First-principles data

Formula  Space group  Case  Functional  Remark  Result
yttrium rhodium silicide (YRh₂Si₂)  I4/mmm  r2SCAN structure  HSE06 + Boltzmann transport with a constant relaxation time  the same calculation in r2SCAN missed its lab check on Hall coefficients for a constant mean free path  ordinary low-field Hall coefficient RH for B ∥ a at 295 K (negative for electrons) 6.67 ×10⁻¹⁰ m³/C; 295 K low-field ordinary Hall coefficient (B along c, electrons negative, holes positive) 6.21 ×10⁻¹⁰ m³/C; direction-averaged initial slope dρ_H/dB of the ordinary Hall resistivity at 295 K (negative if electron-like) 6.51 ×10⁻¹⁰ m³/C
hexafluorobutadiene adsorbed on bare cubic TaN(100), distorted  -  coverage 0.65 per nm², intact  r2SCAN+rVV10  the thin slab distorts; the surface is metastable, as it has a lower form; at best metastable, as a reacted form is lower in r2SCAN+rVV10  surface distortion energy 0.65 eV; adsorbate preparation energy 4.10 eV; E_int between the deformed adsorbate and surface -8.20 eV; nonlocal dispersion contribution to the adsorption energy -0.65 eV
SrPt2Cd4  P42/mnm  r2SCAN structure  r²SCAN  -  areal ballistic conductance for transport normal to the (001) plane 0.533 ×10¹⁵ S/m²; areal ballistic conductance for transport normal to the (100) plane 0.428 ×10¹⁵ S/m²; areal ballistic conductance for transport normal to the (110) plane 0.455 ×10¹⁵ S/m²; areal ballistic conductance for transport normal to the (101) plane 0.551 ×10¹⁵ S/m²; areal ballistic conductance for transport normal to the (111) plane 0.547 ×10¹⁵ S/m²
amorphous SiO₂ film surface with an areal OH density of 4.1/nm²  -  bis(2,4-dimethylpentadienyl)ruthenium adsorbed on a full inhibitor layer of acetic acid (bound by AcOH + OH* → C2H3O2* + H2O; 3.4 per nm²), 1.45 nm² cell  r2SCAN+rVV10  not checked against measurements; one patch of a glass that a learned potential made; the slab has a lower form  molecular adsorption energy (negative if bound) -0.78 eV
wurtzite GaN with Sc replacing Ga at the 180° domain wall on (213̄0)  -  an IDB* with a kink every 2½ cells, whose step moves those kinks, charge 0, one defect per 87 Å² of wall  r2SCAN+rVV10  not checked against measurements  easier-direction activation barrier for a domain-wall step across the defect 0.934 eV; migration barrier for the domain-wall step through the defect, harder direction 0.939 eV; overall activation energy for the domain wall to cross the defect, easier direction 1.266 eV; Ea for domain-wall motion past the defect (overall, hard direction) 1.298 eV; pristine-wall migration barrier for the same area of wall 1.138 eV
SiHBr3 adsorbed on W(110)  -  -  r2SCAN+rVV10//rev-vdW-DF2  the same calculation in rev-vdW-DF2 missed its lab check on binding energies; some starts fell apart, so it may be short-lived  Gibbs free energy change on adsorption (harmonic) at 200 °C and 10 Pa 0.21 eV; Gibbs free energy change on adsorption (harmonic) at 300 °C and 10 Pa 0.46 eV; Gibbs free energy change on adsorption (harmonic) at 400 °C and 10 Pa 0.71 eV
dissociation of WO₂S into WO₂ and S in the gas phase  -  -  B2GP-PLYP-D3(BJ)//ωB97X-D3(BJ)  not checked against measurements  bond dissociation energy at 0 K 4.65 eV
clean Ru(0001)  -  tetrakis(dimethylamido)hafnium adsorbed on a full inhibitor layer of hexanethiol (bound by HexSH → C6H13S* + ½ H2; 5.7 per nm²), 1.57 nm² cell  transition-state theory on optB88-vdW//r2SCAN+rVV10  not checked against measurements; with estimated vibrations  log10 of the first-order rate constant for molecular desorption in s⁻¹ at 150 °C 12.4
an isolated pair of neutral Si and Cs atoms  -  lowest electronic state found, relative to the separate atoms  scalar-relativistic r2SCAN  not checked against measurements  pair potential V(r) at r = 2 Å 3.257 eV; pair potential V(r) at r = 2.2 Å 1.114 eV; pair potential V(r) at r = 2.4 Å 0.048 eV; pair potential V(r) at r = 2.6 Å -0.965 eV; pair potential V(r) at r = 2.8 Å -1.543 eV
gas-phase reaction ZrEtCl3 → ZrHCl3 + C2H4  -  -  PBE0-D3(BJ)  -  imaginary frequency of the transition state (absolute value) 125 cm-1; d(C-H) of the breaking bond in the transition state 1.941 angstrom; d(Zr-C) of the breaking bond in the transition state 2.581 angstrom; r‡(Zr···H), forming 1.841 angstrom
SnS₂ monolayer supported on a polar α-In₂Se₃-like Ga₂Se₃ monolayer  -  1×1 on 1×1 cells, the polar layer strained to fit, as the polar layer's dipole switches from away from SnS2 to toward it  optB86b-vdW  not checked against measurements; rough, as the gap is nearly or fully closed  area-normalized energy change -0.55 meV Å⁻²; change in the SnS₂ conduction band edge measured from the polar layer's conduction band edge -0.575 eV; change in the site-averaged electrostatic potential difference (SnS₂ minus polar layer) 0.546 V
hydroxylated (0001) surface of α-Al₂O₃ with a bridging OH density of 15.3 nm⁻²  -  Al atom (in AlClHO; bonded to O and Cl, and to 3 O of the surface) of the adsorbed product of the step O-AlCl2* + H2O → O-AlCl(OH)* + HCl (earlier: AlCl3 monomer binds at O-H and loses Cl as HCl), coverage 0.73 per nm²  r2SCAN on r2SCAN+rVV10 geometries  the product may have lower forms  ground-state Bader charge of Al 2.48 e; Al Bader charge (core-hole state, incl. hole charge) 2.87 e; screening electrons gained by the adsorbate with the core hole (Bader count, which overstates charge transfer) 0.34